{"formula": "bixbyite In₂O₃", "sg": "Ia3̄, no. 206", "case": "W-on-In substitution adjacent to a Zn-on-In substitution, charge +2, on the In site with 6 O at 2.13 to 2.23 Å, atom: O with 1 W at 1.83 Å and 2 In at 2.37 Å, 1.8 Å from the defect", "xc": "PBEsol ΔSCF on r2SCAN geometries", "remark": "such values missed their lab check", "O 1s core-level shift relative to the perfect crystal [eV]": 1.43}
{"formula": "adatom of molybdenum on the C11b MoSi₂(112) surface with silicon as the topmost layer", "case": "top atoms shifted to the lowest form found in the cut's own cell", "xc": "r2SCAN", "remark": "not checked against measurements; a lower path may exist; may depend on the cell's size; uses lower magnetic states in which it wasn't relaxed; this form of the face wouldn't be stable in equilibrium", "Vineyard hopping prefactor ν, [111̄] direction [THz]": 46, "size of the imaginary frequency along the reaction coordinate at the transition state, migration along [111̄] [THz]": 3.6}
{"formula": "interstitial O near the interface of amorphous Al2O3 on amorphous SiO2", "case": "0.3 Å into the amorphous SiO2 from interface 2, bonded to 1 Al + 1 O + 1 Si at charge 0, bonded to 3 Al at charge -2", "xc": "TASK", "remark": "one site in one model; its depth differs with its charge; the same calculation in HSE06 missed its lab check", "(0/-2) charge transition level above the VBM of amorphous Al₂O₃ [eV]": 0.98}
{"formula": "NiAl", "sg": "Pm3̄m, no. 221", "case": "diffusion of interstitial He", "xc": "r2SCAN+rVV10 on rescaled r2SCAN geometries", "remark": "not checked against measurements", "3D migration energy barrier E_m without zero-point correction [eV]": 0.05, "activation energy for three-dimensional migration including r2SCAN zero-point energy [eV]": 0.01}
{"formula": "CoSn", "sg": "P6/mmm, no. 191", "case": "CoSn-type structure, in shear on (0001) along [-12-10], other stresses relaxed", "xc": "r2SCAN", "remark": "run without spin, though a magnetic state lies lower at the highest stress", "interatomic distance of the most elongated Co-Sn neighbor pair at 0% applied shear strain [Å]": 2.581, "interatomic distance of the most elongated Co-Sn neighbor pair at 1.4% applied shear strain [Å]": 2.597, "interatomic distance of the most elongated Co-Sn neighbor pair at 3.5% applied shear strain [Å]": 2.621, "interatomic distance of the most elongated Co-Sn neighbor pair at 7% applied shear strain [Å]": 2.665, "interatomic distance of the most elongated Co-Sn neighbor pair at 10.5% applied shear strain [Å]": 2.714, "interatomic distance of the most elongated Co-Sn neighbor pair at 14% applied shear strain [Å]": 2.766}
{"formula": "monoclinic HfO2(010) between TiN(001) electrodes", "case": "added Al atom (bonded to 1 O at 1.84 Å and 4 N at 2.03 to 2.12 Å; 0.4 Å outside the electrode's outer plane) at Al on Ti's site (0.4 Å outside the electrode's outer plane) in a stack", "xc": "PBEsol ΔSCF on r2SCAN geometries", "remark": "atoms' shifts narrowly missed their lab check; one small model of the interface; the stack has a lower, rebuilt form; the oxide's binding energies are probably too high", "Al 2p XPS peak position in binding energy (E_F = 0, calibrated to one measured peak) [eV]": 74.63}
{"formula": "extra Y atom in amorphous SiOₓ with x = 1.5", "case": "Fermi level at mid-gap", "xc": "HSE06 on r2SCAN geometries", "remark": "not checked against measurements; the glass is a bond-switching model", "q of the most stable charge state [e]": 1}
{"formula": "intermediate of wet-chemical oxidation of the Si-Si bond of the Si cluster model Si(SiH₃)₂F-SiH₃ by aqueous H₂SO₅", "case": "3 further explicit waters, etchant at 1 mol/L, its parts already together, multistep oxidation; at this point: adduct", "xc": "ωB97M-V/SMD//B3LYP-D4", "Si-Si WBO (bond to leaving group)": 0.91, "intrinsic atomic orbital (IAO) charge on the Si center [e]": 0.62, "IAO charge q(Si) of the leaving atom [e]": 0.36, "Si-O WBO (newly formed bond)": 0.43}
{"formula": "F on Se's site in free-standing monolayer WSe2 (2H) under 4% biaxial tension", "xc": "HSE06", "remark": "not checked against measurements", "E^f[D^0] with F₂ gas and solid Se as reservoirs [eV]": 0.01}
{"formula": "acetic acid adsorbed on Ge(110), with one H on each top Ge atom", "case": "coverage 0.74 per nm², intact", "xc": "r2SCAN+rVV10", "shortest adsorbate-surface H···H contact (non-bonded) [Å]": 2.04, "maximum adsorption-induced C–O bond length change [Å]": -0.004, "maximum adsorption-induced O–H bond length change [Å]": 0.003, "largest change in carbon-carbon bond length on adsorption [Å]": -0.001}
{"formula": "a-InZnO (In:Zn = 1:2)", "case": "Zn atom (neighbours O at 1.84, 1.92 and 1.93 Å; nearest metal Zn at 2.79 Å; 2.15 Å from the defect) at an O vacancy (charge +2; the missing O was bonded to 2 In and 2 Zn; nearest metals Zn at 2.2 Å, In at 2.5 Å, Zn at 2.6 Å, In at 2.6 Å and Zn at 3.3 Å)", "xc": "LAK on r2SCAN geometries", "remark": "such values missed their lab check; a learned potential made the glass", "nuclear quadrupole coupling constant C_Q of ⁶⁷Zn [MHz]": 51.0, "EFG asymmetry parameter η": 0.47}
{"formula": "diffusion of subsurface O toward the Ni/Si-terminated NiSi(010) surface", "case": "axes b < a < c, 1.7 O atoms/nm², from its most stable site up to 2.15 Å deep to that on the surface", "xc": "BEEF-vdW on rescaled rev-vdW-DF2 geometries", "remark": "not checked against measurements; a whole plane shifted sideways, so it may depend on the slab's size; a lower route may have been missed", "overall energy barrier without zero-point correction [eV]": 0.62}
{"formula": "bare Ta(110)", "case": "N atom (in C2H6N; bonded to 2 C, and to 2 Ta of the surface) of the adsorbed product of the step Hf(NMe2)4 → Hf(NMe2)3* + NMe2*, coverage 0.81 per nm²", "xc": "PBEsol ΔSCF on r2SCAN+rVV10 geometries", "remark": "not checked against measurements; the product may have lower forms", "N 1s CLS (reference: N bonded to 2 C and Hf in gaseous Hf(NMe2)4, adsorbate-free surface WF added) [eV]": 0.50}
{"formula": "clean (1̄11) face of HfO₂ in the monoclinic phase", "case": "surface O atom (bonded to 2 Hf, and to Mg of the adsorbate; level with the adsorbate-free surface's top heavy atom) beside intact adsorbed MgCp2, coverage 0.76 per nm²", "xc": "r2SCAN on r2SCAN+rVV10 geometries", "remark": "partly dissociated, with a bond stretched by over 18%", "net Bader charge of the oxygen atom in the ground state [e]": -1.35, "O Bader charge (core-hole state, incl. hole charge) [e]": -0.80}
{"formula": "clean GaAs(110) surface under −3.0% in-plane strain", "case": "reaction PH3(g) → PH2* + H* (dissociative adsorption; PH2 goes to the Ga atom and H to the As atom) at two bonded surface atoms (bare Ga and bare As), 1.27 nm² cell", "xc": "HSE06-D3(BJ)//r2SCAN+rVV10", "remark": "not checked against measurements", "adsorption energy prior to reaction, negative for binding [eV]": -0.94, "product energy referenced to the separated reactants [eV]": -0.61}
{"formula": "reaction Rh(Me-amd)(CO)₂* → Rh(CH₃NC(CH₃)NCH₂)(CO)₂* + H* on Rh(111) precovered with 5.1 C₂H₅ per nm²", "case": "1.57 nm² cell, Me-amd: N,N'-dimethylacetamidinate", "xc": "harmonic transition-state theory on rev-vdW-DF2", "remark": "this method missed its lab check on clean surfaces' barriers; a ligand is bound by another atom than usual; may be too fast, as any rise to the separated fragments isn't counted", "log10 of the forward rate constant in s⁻¹ at 200 °C": 2.8, "log10 of the forward rate constant in s⁻¹ at 300 °C": 4.5, "log10 of the forward rate constant in s⁻¹ at 400 °C": 5.8}
{"formula": "Co", "sg": "P6₃/mmc, no. 194", "case": "in uniaxial strain normal to (0001), lateral lattice held", "xc": "PBEsol", "stored elastic energy at 1.2% elongation [meV per atom]": 2.2, "stored elastic energy at 3% elongation [meV per atom]": 12.7, "stored elastic energy at 6% elongation [meV per atom]": 46.6, "stored elastic energy at 9% elongation [meV per atom]": 96.4}
{"formula": "SiF₄(ads) → SiF₃(ads) + F(ads) on RhSi(011) (MnP structure, b < a < c), Si termination, Si precoverage 15.2 nm⁻²", "case": "1.58 nm² cell", "xc": "optB88-vdW//rev-vdW-DF2", "remark": "the same calculation in rev-vdW-DF2 missed its lab check on clean surfaces' barriers", "activation energy from the adsorbed reactant [eV]": 0.87, "reverse activation energy relative to the separately adsorbed products [eV]": 1.52, "apparent activation barrier, referenced to the gas-phase reactant [eV]": 0.53}
{"formula": "interstitial H near the interface of Al2O3 on Al0.25Ga0.75N(0001)", "case": "5.0 Å into the Al0.25Ga0.75N from interface 2, the N face, (000-1), of Al0.25Ga0.75N against Al2O3, bonded to 1 N at charge +1, bonded to 1 Al + 2 Ga at charge -1", "xc": "HSE06", "remark": "one site in one model; this method missed its lab check", "U_eff (q = 0) [eV]": -1.83}
{"formula": "β-Ga₂O₃", "case": "Ca-on-Ga substitution adjacent to a Fe-on-Ga substitution, charge +1, spin 3/2, on the Ga site with 6 O at a mean 2.00 Å and the Ga site with 6 O at a mean 2.00 Å, about C1 symmetry, nucleus: Fe with 6 O at 1.74 to 1.96 Å, part of the defect and with the most spin", "xc": "PBEsol on HSE06 geometries", "remark": "transition-metal guests' couplings missed their lab check; the ground state is unsure; the orbital term is left out, and may be large", "A_iso(⁵⁷Fe) [MHz]": -13.1, "anisotropic ⁵⁷Fe hyperfine coupling constant b (A∥ = a + 2b) [MHz]": -0.62}
{"formula": "planar-constrained hexagonal h-AlN with 12.5% of the cations replaced by Sr and 12.5% by Hf", "case": "stress-free, one quasi-random Al36Sr6Hf6N48 cell", "xc": "r2SCAN+rVV10", "mean q_B(Al) [e]": 2.50, "mean q_B(Hf) [e]": 2.35, "mean q_B(Sr) [e]": 1.40, "mean q_B(N) [e]": -2.34}
{"formula": "OsAl", "sg": "Pm-3m", "case": "P trapped at a vacancy of Os, P next to 7 Os and 4 Al, one Al atom moved from its own site to a site of Os, including the vacancy's formation, P taken from P2 gas, removed Os referred to the pure element", "xc": "r2SCAN", "remark": "not checked against measurements", "heat of solution without zero-point correction [eV]": -0.59, "E_sol (with ZPE) [eV]": -0.56}
{"formula": "gas-phase oxidative addition TaHCp2 + NH3 → TaH2(NH2)Cp2", "xc": "PW6B95-D3(BJ)//ωB97X-D3(BJ)", "remark": "the same calculation in ωB97M-V missed its lab check on transition metals' reaction enthalpies; strong spin-orbit coupling is left out", "Δ_rH(298 K) [kJ mol⁻¹]": -94.6}
{"formula": "aqueous cleavage of the Si-Si bond of SiF-Si across the dimer of a nine-atom cage cut from Si(100) and capped with H (a cluster model of silicon) by water", "case": "3 further explicit waters, in pure water, associative path", "xc": "ωB97M-V/C-PCM//B3LYP-D4", "remark": "this method missed its lab check", "Gibbs free energy barrier at 25 °C (largest rise from the reactants or any preceding minimum) [kJ mol⁻¹]": 87.4, "log10 of the reaction rate per bond in 1/s from the Eyring equation for pure water at 25 °C": -2.5}